First-principles data

compound & symmetry & system & functional & remark & result \\
\hline
Co2RuW & P4/mmm & - & TM & - & electronic density of states near the Fermi level (within about 0.4 eV) 0.810 states/eV per atom \\
KNa2RbSe2 & P4mm & - & optB88-vdW & - & electron band mass 0.24 m0 \\
Mg2Y3Ag & P4/mmm & neutral Mg vacancy, 24-atom cell & r2SCAN & - & maximum atomic displacement in the host lattice 0.091 Å \\
Hf2V2S4Te3Se & - & sheet & PBEsol & - & net magnetic moment μ 0.20 Bohr magnetons per atom \\
BaCoO8S2 & R-3 & neutral missing Co atom, relative to the pure elements, supercell of 48 atoms & r2SCAN & doubtful & E_form 4.72 eV \\
Al3FeSc4(110) surface & P4/mmm & thickness t = 11.3 Å & r2SCAN & - & work function Φ 3.93 eV \\
VWSn & I4/mmm & (101) surface, 6.2 Å film & AM05 & - & electronic density of states near the Fermi level (within about 0.2 eV) 0.962 states/eV per atom \\
Ga2NY4 & - & (001)-oriented film, film thickness ~15 Å, plane indexed on the ordered lattice, In replacing the outermost Y atoms & PBEsol & - & computed band gap 0.00 eV \\